PBEsol, for the best-conducting or the mean polarisation run on Heusler DyPd2In, wavelength: 633, thickness: 10 (remark: above a zero of ε1 at 2.36 eV that is too damped to count) finished: first plasmon energy E_p (best-conducting or mean polarisation) = 11.64 eV
r²SCAN, for the best-conducting or the mean polarisation run on Li2MgIn in F-43m finished: first plasmon energy E_p (best-conducting or mean polarisation) = 1.72 eV
PBEsol, for the best-conducting or the mean polarisation run on LiCdGa in Pnma, wavelength: 350, thickness: 10 finished: first plasmon energy E_p (best-conducting or mean polarisation) = 10.14 eV
r²SCAN, for the best-conducting or the mean polarisation run on ScTiRh5P2 in P4/mmm, wavelength: 350, thickness: 10 finished: first plasmon energy E_p (best-conducting or mean polarisation) = 18.58 eV
PBEsol, for the best-conducting or the mean polarisation run on LuThRh6 in Fm-3m, wavelength: 633, thickness: 10 finished: first plasmon energy E_p (best-conducting or mean polarisation) = 2.77 eV
r²SCAN, for the best-conducting or the mean polarisation run on B2 ZrCo in Pm-3m finished: first plasmon energy E_p (best-conducting or mean polarisation) = 14.15 eV
r²SCAN, for the best-conducting or the mean polarisation run on Y2Os3Be in R-3m finished: first plasmon energy E_p (best-conducting or mean polarisation) = 16.53 eV
PBEsol, for the best-conducting or the mean polarisation run on Th3Ru in Cmcm, wavelength: 633, thickness: 10 finished: first plasmon energy E_p (best-conducting or mean polarisation) = 12.70 eV
PBEsol, for the best-conducting or the mean polarisation run on TiNbCCl2 in P3m1, wavelength: 633, thickness: 10 finished: first plasmon energy E_p (best-conducting or mean polarisation) = 22.00 eV
r²SCAN, for the best-conducting or the mean polarisation run on BaBi4Sb3 in Pm-3m (remark: above a zero of ε1 at 4.74 eV that is too damped to count) finished: first plasmon energy E_p (best-conducting or mean polarisation) = 13.69 eV
r²SCAN, for the best-conducting or the mean polarisation run on Li2RhSb in F-43m finished: first plasmon energy E_p (best-conducting or mean polarisation) = 3.08 eV
r²SCAN, for the best-conducting or the mean polarisation run on SrTlPb in P63/mmc finished: first plasmon energy E_p (best-conducting or mean polarisation) = 10.17 eV
r²SCAN, for the best-conducting or the mean polarisation run on Ba2Pt9B6 in P6/mmm (remark: above a zero of ε1 at 0.69 eV that is too damped to count) finished: first plasmon energy E_p (best-conducting or mean polarisation) = 12.81 eV
r²SCAN, for the best-conducting or the mean polarisation run on Sc2Zr3S7 in C2/m finished: first plasmon energy E_p (best-conducting or mean polarisation) = 1.99 eV
PBEsol, for the best-conducting or the mean polarisation run on Th3HgC in Pm-3m, wavelength: 450, thickness: 10 finished: first plasmon energy E_p (best-conducting or mean polarisation) = 11.27 eV
r²SCAN, for the best-conducting or the mean polarisation run on ScWC2 in R-3m (remark: above a zero of ε1 at 1.00 eV that is too damped to count) finished: first plasmon energy E_p (best-conducting or mean polarisation) = 22.60 eV
r²SCAN+rVV10, for the best-conducting or the mean polarisation run on BaTh2P3 in P-3m1 finished: first plasmon energy E_p (best-conducting or mean polarisation) = 1.07 eV
r²SCAN, for the best-conducting or the mean polarisation run on Heusler ScPd2Ga (remark: above a zero of ε1 at 2.27 eV that is too damped to count) finished: first plasmon energy E_p (best-conducting or mean polarisation) = 12.97 eV
r²SCAN, for the best-conducting or the mean polarisation run on B2 ScRu in Pm-3m finished: first plasmon energy E_p (best-conducting or mean polarisation) = 11.07 eV
r²SCAN, for the best-conducting or the mean polarisation run on SrTl in Pm-3m (remark: above a zero of ε1 at 4.56 eV that is too damped to count) finished: first plasmon energy E_p (best-conducting or mean polarisation) = 6.71 eV
r²SCAN, for the best-conducting or the mean polarisation run on YCu in Cmcm (remark: above a zero of ε1 at 3.08 eV that is too damped to count) finished: first plasmon energy E_p (best-conducting or mean polarisation) = 12.50 eV
r²SCAN+rVV10, for the best-conducting or the mean polarisation run on YHF in R-3m finished: first plasmon energy E_p (best-conducting or mean polarisation) = 3.92 eV
r²SCAN, for the best-conducting or the mean polarisation run on BaNb2O5 in Cmmm finished: first plasmon energy E_p (best-conducting or mean polarisation) = 2.63 eV
r²SCAN, for the best-conducting or the mean polarisation run on Cu5Zn4Ga in R-3m finished: first plasmon energy E_p (best-conducting or mean polarisation) = 14.05 eV
r²SCAN, for the best-conducting or the mean polarisation run on MgCuAl in Pnma, wavelength: 633, thickness: 10 finished: first plasmon energy E_p (best-conducting or mean polarisation) = 14.39 eV
r²SCAN, for the best-conducting or the mean polarisation run on ordered Mg0.2Zn0.8Ag in C2/m finished: first plasmon energy E_p (best-conducting or mean polarisation) = 8.62 eV
r²SCAN, for the best-conducting or the mean polarisation run on Mg3Pt3Ge2Bi in I-4m2 finished: first plasmon energy E_p (best-conducting or mean polarisation) = 15.58 eV
r²SCAN, for the best-conducting or the mean polarisation run on SrIn in Pm-3m finished: first plasmon energy E_p (best-conducting or mean polarisation) = 10.00 eV
r²SCAN, for the best-conducting or the mean polarisation run on C14 MoBe2 in P63/mmc finished: first plasmon energy E_p (best-conducting or mean polarisation) = 7.97 eV
r²SCAN+rVV10, for the best-conducting or the mean polarisation run on Pd3PbBi in P-6m2 finished: first plasmon energy E_p (best-conducting or mean polarisation) = 11.07 eV
r²SCAN+rVV10, for the best-conducting or the mean polarisation run on Y7Ir2Se2 in Imm2 finished: first plasmon energy E_p (best-conducting or mean polarisation) = 14.90 eV
r²SCAN, for the best-conducting or the mean polarisation run on Sc3AsS2 in Immm (remark: above a zero of ε1 at 1.83 eV that is too damped to count) finished: first plasmon energy E_p (best-conducting or mean polarisation) = 18.78 eV